Relaxed structures from a DFT study of these cases:
- a bilayer of GaSe-type Ga2SeTe (Se-Ga-Ga-Te from the bottom) on GaSe-type Ga2SeTe (Te-Ga-Ga-Se from the bottom) in AbbA BccB stacking; sites lettered from the bottom, anions in capitals
- a bilayer of GaSe-type Ga2SeTe (Se-Ga-Ga-Te from the bottom) on GaSe-type Ga2SeTe (Te-Ga-Ga-Se from the bottom) midway between AbbA BccB and AbbA CaaC stacking; sites lettered from the bottom, anions in capitals
- a bilayer of GaSe-type Ga2SeTe (Se-Ga-Ga-Te from the bottom) on GaSe-type Ga2SeTe (Te-Ga-Ga-Se from the bottom) in AbbA AbbA stacking; sites lettered from the bottom, anions in capitals
- a bilayer of GaSe-type Ga2SeTe (Se-Ga-Ga-Te from the bottom) on GaSe-type Ga2SeTe (Te-Ga-Ga-Se from the bottom) sliding from AbbA BccB to AbbA CaaC stacking; sites lettered from the bottom, anions in capitals
- a bilayer of GaSe-type Ga2SeTe (Se-Ga-Ga-Te from the bottom) on GaSe-type Ga2SeTe (Te-Ga-Ga-Se from the bottom) with its upper layer shifted 1/6 of the cell's long diagonal from AbbA AbbA stacking; sites lettered from the bottom, anions in capitals
- a bilayer of GaSe-type Ga2SeTe (Se-Ga-Ga-Te from the bottom) on GaSe-type Ga2SeTe (Te-Ga-Ga-Se from the bottom) with its upper layer shifted 5/12 of the cell's long diagonal from AbbA AbbA stacking; sites lettered from the bottom, anions in capitals

They can include metastable forms, forms that only their symmetry keeps from distorting, and reference structures, such as a clean host or a free molecule. Many lattices were held, and may come from another functional.

A free-standing sheet (4 Ga, 2 Se and 2 Te atoms), relaxed in r2SCAN+rVV10:
8
Lattice="3.39 -1.9572 0 3.39 1.9572 0 0 0 27" pbc="T T F"
Te 0 0 6.653
Ga 2.26 0 7.982
Ga 2.26 0 10.411
Se 0 0 11.503
Se 0 0 15.497
Ga 2.26 0 16.589
Ga 2.26 0 19.018
Te 0 0 20.347

A free-standing sheet (4 Ga, 2 Se and 2 Te atoms), relaxed in r2SCAN+rVV10 with the layers' lateral shift held:
8
Lattice="3.39 -1.9572 0 3.39 1.9572 0 0 0 27" pbc="T T F"
Te 0.017 0 6.819
Ga 2.277 0 8.148
Ga 2.245 0 10.577
Se 6.761 0 11.668
Se 1.148 0 15.332
Ga 3.402 0 16.423
Ga 3.375 0 18.852
Te 1.115 0 20.181

A free-standing sheet (4 Ga, 2 Se and 2 Te atoms), relaxed in r2SCAN+rVV10:
8
Lattice="3.39 -1.9572 0 3.39 1.9572 0 0 0 27" pbc="T T F"
Te 0 0 7.037
Ga 2.26 0 8.367
Ga 2.26 0 10.796
Se 0 0 11.885
Se 2.26 0 15.115
Ga 4.52 0 16.204
Ga 4.52 0 18.633
Te 2.26 0 19.962

A free-standing sheet (4 Ga, 2 Se and 2 Te atoms), relaxed in r2SCAN+rVV10 with the layers' lateral shift held:
8
Lattice="3.39 -1.9572 0 3.39 1.9572 0 0 0 27" pbc="T T F"
Te 6.77 0 6.999
Ga 2.249 0 8.329
Ga 2.271 0 10.758
Se 0.01 0 11.847
Se 2.816 0 15.153
Ga 5.081 0 16.242
Ga 5.091 0 18.671
Te 2.831 0 20.001

A free-standing sheet (4 Ga, 2 Se and 2 Te atoms), relaxed in r2SCAN+rVV10 with the layers' lateral shift held:
8
Lattice="3.39 -1.9572 0 3.39 1.9572 0 0 0 27" pbc="T T F"
Te 6.775 0 6.967
Ga 2.255 0 8.296
Ga 2.267 0 10.725
Se 0.003 0 11.816
Se 3.393 0 15.184
Ga 5.657 0 16.275
Ga 5.645 0 18.704
Te 3.385 0 20.033

A free-standing sheet (4 Ga, 2 Se and 2 Te atoms), relaxed in rev-vdW-DF2:
8
Lattice="3.4169 -1.9727 0 3.4169 1.9727 0 0 0 28" pbc="T T F"
Te 0 0 7.143
Ga 2.278 0 8.491
Ga 2.278 0 10.941
Se 0 0 12.055
Se 0 0 15.945
Ga 2.278 0 17.059
Ga 2.278 0 19.509
Te 0 0 20.857

A free-standing sheet (4 Ga, 2 Se and 2 Te atoms), relaxed in rev-vdW-DF2 with the layers' lateral shift held:
8
Lattice="3.4169 -1.9727 0 3.4169 1.9727 0 0 0 28" pbc="T T F"
Te 0.015 0 7.296
Ga 2.293 0 8.644
Ga 2.265 0 11.094
Se 6.816 0 12.208
Se 1.156 0 15.792
Ga 3.427 0 16.906
Ga 3.404 0 19.356
Te 1.125 0 20.704

A free-standing sheet (4 Ga, 2 Se and 2 Te atoms), relaxed in rev-vdW-DF2:
8
Lattice="3.4169 -1.9727 0 3.4169 1.9727 0 0 0 28" pbc="T T F"
Te 0 0 7.524
Ga 2.278 0 8.871
Ga 2.278 0 11.322
Se 0 0 12.435
Se 2.278 0 15.566
Ga 4.556 0 16.678
Ga 4.556 0 19.128
Te 2.278 0 20.476

A free-standing sheet (4 Ga, 2 Se and 2 Te atoms), relaxed in rev-vdW-DF2 with the layers' lateral shift held:
8
Lattice="3.4169 -1.9727 0 3.4169 1.9727 0 0 0 28" pbc="T T F"
Te 6.824 0 7.484
Ga 2.269 0 8.832
Ga 2.287 0 11.282
Se 0.009 0 12.396
Se 2.839 0 15.605
Ga 5.124 0 16.718
Ga 5.13 0 19.168
Te 2.852 0 20.515

A free-standing sheet (4 Ga, 2 Se and 2 Te atoms), relaxed in rev-vdW-DF2 with the layers' lateral shift held:
8
Lattice="3.4169 -1.9727 0 3.4169 1.9727 0 0 0 28" pbc="T T F"
Te 6.831 0 7.451
Ga 2.275 0 8.798
Ga 2.283 0 11.248
Se 0.001 0 12.362
Se 3.418 0 15.638
Ga 5.7 0 16.752
Ga 5.691 0 19.202
Te 3.414 0 20.549

A free-standing sheet (4 Ga, 2 Se and 2 Te atoms), relaxed in optB86b-vdW:
8
Lattice="3.4078 -1.9675 0 3.4078 1.9675 0 0 0 28" pbc="T T F"
Te 0 0 7.15
Ga 2.272 0 8.5
Ga 2.272 0 10.945
Se 0 0 12.062
Se 0 0 15.938
Ga 2.272 0 17.055
Ga 2.272 0 19.5
Te 0 0 20.85

A free-standing sheet (4 Ga, 2 Se and 2 Te atoms), relaxed in optB86b-vdW with the layers' lateral shift held:
8
Lattice="3.4078 -1.9675 0 3.4078 1.9675 0 0 0 28" pbc="T T F"
Te 0.016 0 7.301
Ga 2.288 0 8.651
Ga 2.258 0 11.096
Se 6.797 0 12.212
Se 1.154 0 15.788
Ga 3.418 0 16.904
Ga 3.394 0 19.349
Te 1.121 0 20.699

A free-standing sheet (4 Ga, 2 Se and 2 Te atoms), relaxed in optB86b-vdW:
8
Lattice="3.4078 -1.9675 0 3.4078 1.9675 0 0 0 28" pbc="T T F"
Te 0 0 7.522
Ga 2.272 0 8.872
Ga 2.272 0 11.318
Se 0 0 12.434
Se 2.272 0 15.567
Ga 4.544 0 16.682
Ga 4.544 0 19.127
Te 2.272 0 20.477

A free-standing sheet (4 Ga, 2 Se and 2 Te atoms), relaxed in optB86b-vdW with the layers' lateral shift held:
8
Lattice="3.4078 -1.9675 0 3.4078 1.9675 0 0 0 28" pbc="T T F"
Te 6.806 0 7.488
Ga 2.262 0 8.838
Ga 2.281 0 11.283
Se 0.009 0 12.399
Se 2.832 0 15.602
Ga 5.11 0 16.717
Ga 5.116 0 19.162
Te 2.845 0 20.512

A free-standing sheet (4 Ga, 2 Se and 2 Te atoms), relaxed in optB86b-vdW with the layers' lateral shift held:
8
Lattice="3.4078 -1.9675 0 3.4078 1.9675 0 0 0 28" pbc="T T F"
Te 6.813 0 7.452
Ga 2.269 0 8.802
Ga 2.277 0 11.248
Se 0.001 0 12.364
Se 3.409 0 15.636
Ga 5.685 0 16.752
Ga 5.676 0 19.198
Te 3.405 0 20.548

A free-standing sheet (4 Ga, 2 Se and 2 Te atoms), relaxed in LDA:
8
Lattice="3.3475 -1.9327 0 3.3475 1.9327 0 0 0 27" pbc="T T F"
Te 0 0 6.747
Ga 2.232 0 8.078
Ga 2.232 0 10.478
Se 0 0 11.575
Se 0 0 15.425
Ga 2.232 0 16.522
Ga 2.232 0 18.922
Te 0 0 20.253

A free-standing sheet (4 Ga, 2 Se and 2 Te atoms), relaxed in LDA with the layers' lateral shift held:
8
Lattice="3.3475 -1.9327 0 3.3475 1.9327 0 0 0 27" pbc="T T F"
Te 0.012 0 6.914
Ga 2.243 0 8.245
Ga 2.222 0 10.645
Se 6.681 0 11.742
Se 1.128 0 15.258
Ga 3.354 0 16.355
Ga 3.338 0 18.755
Te 1.106 0 20.086

A free-standing sheet (4 Ga, 2 Se and 2 Te atoms), relaxed in LDA:
8
Lattice="3.3475 -1.9327 0 3.3475 1.9327 0 0 0 27" pbc="T T F"
Te 0 0 7.173
Ga 2.232 0 8.504
Ga 2.232 0 10.905
Se 0 0 12.002
Se 2.232 0 14.999
Ga 4.463 0 16.095
Ga 4.463 0 18.496
Te 2.232 0 19.826

A free-standing sheet (4 Ga, 2 Se and 2 Te atoms), relaxed in LDA with the layers' lateral shift held:
8
Lattice="3.3475 -1.9327 0 3.3475 1.9327 0 0 0 27" pbc="T T F"
Te 6.686 0 7.13
Ga 2.222 0 8.461
Ga 2.241 0 10.862
Se 0.009 0 11.959
Se 2.783 0 15.041
Ga 5.021 0 16.138
Ga 5.025 0 18.539
Te 2.793 0 19.87

A free-standing sheet (4 Ga, 2 Se and 2 Te atoms), relaxed in LDA with the layers' lateral shift held:
8
Lattice="3.3475 -1.9327 0 3.3475 1.9327 0 0 0 27" pbc="T T F"
Te 6.692 0 7.087
Ga 2.228 0 8.418
Ga 2.237 0 10.819
Se 0.001 0 11.917
Se 3.349 0 15.083
Ga 5.585 0 16.181
Ga 5.575 0 18.582
Te 3.344 0 19.913

A free-standing sheet (4 Ga, 2 Se and 2 Te atoms), relaxed in r2SCAN+rVV10 with the layers' lateral shift held:
8
Lattice="3.39 -1.9572 0 3.39 1.9572 0 0 0 27" pbc="T T F"
Te 3.387 1.944 6.901
Ga 2.257 -0.013 8.23
Ga 2.264 0.011 10.659
Se 3.391 -1.941 11.75
Se 3.391 0.473 15.25
Ga 5.654 0.479 16.341
Ga 5.647 0.503 18.77
Te 3.387 0.503 20.099
